First-principles data

A Bi substitutional on Pb in rhombohedral PbSeSnTe [R3m] (dopant: Bi, 14.3%) was studied in GGA-PBE, where its theoretical largest energy gap near the Fermi level equals 0.436 eV and its theoretical E_LUMO − E_HOMO equals 0.000 eV.
F substituting for H in AcH2 [Fm-3m] (1 in 32) was studied in GGA-PBEsol, where its N(E) within ~0.4 eV of E_F equals 0.292 states/eV per atom.
beta-Si3N4 [P63/m] was studied in GGA-PBE, where its theoretical largest energy gap near the Fermi level equals 4.146 eV and its theoretical E_LUMO − E_HOMO equals 4.146 eV. In experiments on Si3N4 (amorphous), the band gap is 5.0 eV (stoichiometric).
Within MACE-MPA-0 (machine-learned potential), the (100) surface of rutile MoO2 [P42/mnm] (9.3 Å film) is found to have an E_surf of 1.13 J/m2.
Within GGA-PBEsol, a neutral missing Ge atom (next to 1 Se and 5 Te) in monoclinic Ge2Se3Sn4Te3 [Pm] (supercell size: 24 atoms, reference: pure elements) is found to have an E_form of 0.38 eV.
an oP10-iron tetraboride(010) slab (10.5 Å thick film) was studied in GGA-PBEsol, where its electron work function equals 5.84 eV.
An atomically thin sheet of In4SSeTe2 was studied in HSE (remark: doubtful), where its E_vac − E_VBM equals 5.60 eV.
Neutral H in an interstitial position in orthorhombic boron nitride (BN) [Fmm2] (supercell of 24 atoms) was studied in LDA (remark: doubtful: the moment doesn't fit the electron count, so bands are partly filled on this k-mesh), where its theoretical largest energy gap near the Fermi level equals 3.073 eV and its theoretical E_LUMO − E_HOMO equals 0.000 eV. As measured, undoped BN (phase not stated) has a band gap of 6.4 eV (300 K, indirect).
corundum-type indium sesquioxide [R-3c] was studied in r²SCAN+D4, where its theoretical energy band gap equals 1.82 eV. In experiments on In2O3 (R-3c), the optical gap is 3.7 eV (corundum (α)).
Within GGA-PBE, a rhombohedral Na2NbO6Ta(11-20) slab [R-3] (8.3 Å thick film) is found to have an E_vac − E_VBM of 6.41 eV.
Within GGA-PBE, trigonal Cd2SeTe [P3m1] is found to have a theoretical direct gap E_g,dir of 0.262 eV.
An atomically thin sheet of titanium(III) bromide (TiBr3) was studied in RPBE (remark: doubtful), where its N(E) within ~0.4 eV of E_F equals 0.756 states/eV per atom and its spin polarization near the Fermi level equals 99.77 %.